bare TiN(100), reaction [C4H9S]* + TiCl4 → Cl* + [C4H9S]TiCl3* at a full inhibitor layer of butanethiol (bound by BuSH → C4H9S* + ½ H2; 5.6 per nm²), 1.78 nm² cell, gas at 10 Pa; transition-state theory on r2SCAN+rVV10 (remark: not checked against measurements; a higher saddle may lie on the way; from a constrained structure, not a true saddle; in the adsorbed product the ligand only bridges to the surface; other bonds change too; the product can fall back, so it assumes a further step that takes 1 s; the reference layer relaxed to a lower form; the top may be a constrained point on the way into the layer; with estimated vibrations); log₁₀ of the net reaction rate per surface site (s⁻¹) at 150 °C, side reactions ignored -29.6; log₁₀ of the net reaction rate per surface site (s⁻¹) at 250 °C, side reactions ignored -26.1; log₁₀ of the net reaction rate per surface site (s⁻¹) at 350 °C, side reactions ignored -24.0
bare Ru(0001) surface, reaction HfCp(NMe2)3 → C11H22HfN3* + H* (by C-H scission; HfCp(NMe2)3 = (cyclopentadienyl)tris(dimethylamido)hafnium) at a full inhibitor layer of HCOOH (bound by HCOOH → CHO2* + ½ H2; 7.6 per nm²), less one molecule per cell,, 1.57 nm² supercell, gas pressure 10 Pa; transition-state theory on r2SCAN+rVV10 (remark: not checked against measurements; a product has no bond to the surface, and might desorb; an unconfirmed saddle; assumes that the H is carried off; the inhibitors move aside, over an unknown barrier; with estimated vibrations); log₁₀ of the net reaction rate per surface site (s⁻¹) at 150 °C, side reactions ignored -4.2; log₁₀ of the net reaction rate per surface site (s⁻¹) at 250 °C, side reactions ignored -4.8; log₁₀ of the net reaction rate per surface site (s⁻¹) at 350 °C, side reactions ignored -5.1
amorphous Si3N4 film surface with NH2 and NH site densities of 4.3 and 4.3 nm⁻², respectively, reaction N-H* + Hf(NMe2)4 → N-Hf(NMe2)3* + HNMe2 (Hf(NMe2)4 = tetrakis(dimethylamido)hafnium) at a full inhibitor layer of 1,2,4-triazole (bound by triazole + NH2* → C2H2N3* + NH3; 3.4 per nm²), 1.16 nm² supercell, gas pressure 10 Pa; transition-state theory on r2SCAN+rVV10 (remark: not checked against measurements; its edge-sharing tetrahedra may be unusually reactive; no saddle was found; one patch of a glass that a learned potential made; the products lie above the transition state; the slab has a lower form; with estimated vibrations); log₁₀ of the net reaction rate per surface site (s⁻¹) at 150 °C, side reactions ignored -8.2; log₁₀ of the net reaction rate per surface site (s⁻¹) at 250 °C, side reactions ignored -7.9; log₁₀ of the net reaction rate per surface site (s⁻¹) at 350 °C, side reactions ignored -7.6
amorphous SiO2 with 4.1 OH per nm², reaction O-H* + RuO4 → O-RuO3(OH)* at a full inhibitor layer of methanesulfonic acid (bound by MeSO3H + OH* → CH3SO3* + H2O; 3.4 per nm²), less one molecule per cell,, 1.45 nm² cell, gas at 10 Pa; transition-state theory on r2SCAN+rVV10 (remark: not checked against measurements; one patch of a glass that a learned potential made; the product can fall back, so it assumes a further step that takes 1 s; the slab has a lower form; with estimated vibrations); log₁₀ of the net reaction rate per surface site (s⁻¹) at 150 °C, side reactions ignored -19.2; log₁₀ of the net reaction rate per surface site (s⁻¹) at 250 °C, side reactions ignored -17.9; log₁₀ of the net reaction rate per surface site (s⁻¹) at 350 °C, side reactions ignored -16.9
amorphous Al2O3 with 7.2 OH per nm², reaction Mo(C6H6)2 → Mo(C6H6)* + C6H6 at a full inhibitor layer of bis(dimethylamino)dimethylsilane (bound by SiMe2(NMe2)2 + H* → SiC4H12N* + C2H7N; 1.8 per nm²), less one molecule per cell,, 1.11 nm² cell, gas at 10 Pa; transition-state theory on rev-vdW-DF2//r2SCAN+rVV10 (remark: not checked against measurements; a structure isn't fully relaxed; from a constrained structure, not a true saddle; one patch of a glass that a learned potential made; the slab has a lower form; the true top may be higher; with estimated vibrations); log₁₀ of the net reaction rate per surface site (s⁻¹) at 150 °C, side reactions ignored -18.5; log₁₀ of the net reaction rate per surface site (s⁻¹) at 250 °C, side reactions ignored -14.3; log₁₀ of the net reaction rate per surface site (s⁻¹) at 350 °C, side reactions ignored -11.5
bare Mo(110) surface, reaction MoO2Cl2 → MoO2Cl2* (between the inhibitors) at a full inhibitor layer of butanoic acid (bound by nPrCOOH → C4H7O* + O* + ½ H2; 3.9 per nm²), 1.54 nm² supercell, gas pressure 10 Pa; transition-state theory on optB88-vdW//r2SCAN+rVV10 (remark: not checked against measurements; a lower path may exist; from a constrained structure, not a true saddle; the inhibitors move aside, over an unknown barrier; the top may be a constrained point on the way into the layer; with estimated vibrations); log₁₀ of the net reaction rate per surface site (s⁻¹) at 250 °C, side reactions ignored 1.8; log₁₀ of the net reaction rate per surface site (s⁻¹) at 400 °C, side reactions ignored 0.2; log₁₀ of the net reaction rate per surface site (s⁻¹) at 550 °C, side reactions ignored -2.4
bare Cu(111), reaction [C5HF6O2]* + Ru(EtCp)2 → EtCp* + [C5HF6O2]Ru(EtCp)* (Ru(EtCp)2 = bis(ethylcyclopentadienyl)ruthenium) at a full inhibitor layer of hexafluoroacetylacetone (enol) (bound by Hhfac → C5HO2F6* + ½ H2; 2.7 per nm²), 1.48 nm² cell, gas at 10 Pa; transition-state theory on r2SCAN+rVV10 (remark: not checked against measurements; from a constrained structure, not a true saddle; the final products' energy is unknown; with estimated vibrations); log₁₀ of the net reaction rate per surface site (s⁻¹) at 150 °C, side reactions ignored -41.1; log₁₀ of the net reaction rate per surface site (s⁻¹) at 250 °C, side reactions ignored -33.3; log₁₀ of the net reaction rate per surface site (s⁻¹) at 350 °C, side reactions ignored -28.0
amorphous HfO2 with 6.7 OH per nm², carrying the product of O-H* + Ru(EtCp)2 → O-Ru(EtCp)* + EtCpH, reaction Ru(EtCp)* + H2 → RuH(EtCp)* + H* (with that H on an atom that held the fragment), 1.19 nm² cell, gas at 10 Pa; transition-state theory on ωB97M-V//r2SCAN+rVV10 (remark: not checked against measurements; one patch of a glass that a learned potential made; the adsorbed molecule has a nearly broken bond; the product can fall back, so it assumes a further step that takes 1 s; the reference surface relaxed to a lower form; with estimated vibrations); log₁₀ of the net reaction rate per surface site (s⁻¹) at 150 °C, side reactions ignored -17.6; log₁₀ of the net reaction rate per surface site (s⁻¹) at 250 °C, side reactions ignored -16.2; log₁₀ of the net reaction rate per surface site (s⁻¹) at 350 °C, side reactions ignored -15.3; log₁₀ of the net reaction rate per surface site (s⁻¹) at 450 °C, side reactions ignored -14.7
Si(100)-(2×1):Cl with one Cl per dimer atom, reaction Mo(CO)6 → Mo(CO)5* + CO, 1.18 nm² supercell, gas pressure 10 Pa; transition-state theory on r2SCAN+rVV10 (remark: this method missed its lab check on sticking probabilities); log₁₀ of the net reaction rate per surface site (s⁻¹) at 150 °C, side reactions ignored -14.2; log₁₀ of the net reaction rate per surface site (s⁻¹) at 250 °C, side reactions ignored -11.3; log₁₀ of the net reaction rate per surface site (s⁻¹) at 350 °C, side reactions ignored -9.3; log₁₀ of the net reaction rate per surface site (s⁻¹) at 450 °C, side reactions ignored -7.8
bare W(110) surface, reaction SiH(NMe2)3 → Si(NMe2)3* + H* (SiH(NMe2)3 = tris(dimethylamino)silane) at a full inhibitor layer of butanethiol (bound by BuSH → C4H9* + S* + ½ H2; 2.7 per nm²), less one molecule per cell,, 1.48 nm² supercell, gas pressure 10 Pa; transition-state theory on r2SCAN+rVV10 (remark: not checked against measurements; assumes that the H is carried off; the inhibitors move aside, over an unknown barrier; with estimated vibrations); log₁₀ of the net reaction rate per surface site (s⁻¹) at 150 °C, side reactions ignored 4.3; log₁₀ of the net reaction rate per surface site (s⁻¹) at 250 °C, side reactions ignored 4.3; log₁₀ of the net reaction rate per surface site (s⁻¹) at 350 °C, side reactions ignored 4.2
hydroxylated ZrO2(-111) in the monoclinic phase, with 4.5 bridging OH/nm², reaction [C2H3O2]* + MoCl5 → Cl* + [C2H3O2]MoCl4* at a full inhibitor layer of acetic acid (bound by AcOH + OH* → C2H3O2* + H2O; 4.5 per nm²), 1.33 nm² supercell, gas pressure 10 Pa; transition-state theory on rev-vdW-DF2//r2SCAN+rVV10 (remark: not checked against measurements; an unconfirmed saddle; in the adsorbed product the ligand only bridges to the surface; other bonds change too; the product can fall back, so it assumes a further step that takes 1 s; with estimated vibrations); log₁₀ of the net reaction rate per surface site (s⁻¹) at 250 °C, side reactions ignored -8.2; log₁₀ of the net reaction rate per surface site (s⁻¹) at 400 °C, side reactions ignored -9.5; log₁₀ of the net reaction rate per surface site (s⁻¹) at 550 °C, side reactions ignored -10.3
bare Pt(111) surface, reaction [C5H7O2]* + Ru(tmm)(CO)3 → [C5H7O2]Ru(tmm)(CO)2* + CO (Ru(tmm)(CO)3 = tricarbonyl(trimethylenemethane)ruthenium) at a full inhibitor layer of acetylacetone (enol) (bound by Hacac → C5H7O2* + ½ H2; 2.4 per nm²), 1.67 nm² supercell, gas pressure 10 Pa; transition-state theory on rev-vdW-DF2//r2SCAN+rVV10 (remark: not checked against measurements; an unconfirmed saddle; with estimated vibrations); log₁₀ of the net reaction rate per surface site (s⁻¹) at 150 °C, side reactions ignored -17.3; log₁₀ of the net reaction rate per surface site (s⁻¹) at 250 °C, side reactions ignored -14.3; log₁₀ of the net reaction rate per surface site (s⁻¹) at 350 °C, side reactions ignored -12.3
Cu2O(100) surface bearing 5.6 bridging OH groups per nm², representing the native oxide of copper, reaction O-H* + MoO2Br2 → O-MoO2Br* + HBr, 1.43 nm² supercell, gas pressure 10 Pa; transition-state theory on HSE06-D3(BJ)//r2SCAN+rVV10 (remark: r2SCAN+rVV10 missed its lab check on sticking probabilities; an electron probably moves on adsorption; the path was followed in a higher electronic state); log₁₀ of the net reaction rate per surface site (s⁻¹) at 150 °C, side reactions ignored 4.1; log₁₀ of the net reaction rate per surface site (s⁻¹) at 250 °C, side reactions ignored 4.1; log₁₀ of the net reaction rate per surface site (s⁻¹) at 350 °C, side reactions ignored 3.9; log₁₀ of the net reaction rate per surface site (s⁻¹) at 450 °C, side reactions ignored 3.6